First-principles data

According to r²SCAN+rVV10, IrAsS3 (space group P2/m) has a density of 6.00 g/cm3, an energy relative to the most stable decomposition products of 75 meV atom⁻¹ and an atomisation energy per atom of 4.33 eV/atom.